First-principles data

PET-MAD-S 1.6 (machine-learned potential) predicts that Li4AgBr5 (space group R-3m) has a lowest zone-center optical phonon frequency (negative if imaginary) of 38.46 cm^-1. DFT-LDA gives IrCo2 (space group C2/m) (remark: doubtful: it includes the strain energy of another functional's geometry) a formation energy per atom of 0.10 eV per atom. GGA-PBEsol gives Mg2CdZn3O6 (space group Cm) (uniaxially strained by -1.5% along [001]) (remark: without LO-TO splitting) a highest phonon wavenumber at q = 0 (without LO–TO splitting) of 576 cm^-1. PET-MAD-S 1.6 (machine-learned potential) gives AuCu2AsSe4 (space group P-42m) a lowest zone-center optical phonon frequency (negative if imaginary) of 24.52 cm^-1.